Simulation summary

At the HSE06@PBE level, the (0 1 0) surface of GaAlAsP (Cm) (film 11.8 angstroms in thickness) shows a calculated minimum direct band gap of 2.308 eV. At the r²SCAN+D3(BJ)-ATM level, the (1 0 0) surface of strontium zirconium titanium oxide (Sr₂ZrTiO₆) (I4/m) (film 8.3 angstroms in thickness) shows an IP of 6.29 eV. According to GGA-PBEsol, the (0 1 0) surface of palladium phosphide (Pd₃P) (Pnma) (film 3.7 angstroms in thickness) has a mean nearest-neighbour distance of 2.287 Å, a film thickness measured between the outermost atomic centers of 2.664 Å and a min. internuclear distance of 2.265 Å. According to GGA-PBEsol, Zr substituting for Nb in NbNiSi (F-43m) (1 in 8) (remark: doubtful) has a mean density of states in a window of roughly ±0.4 eV centred on E_F of 0.758 states/eV per atom.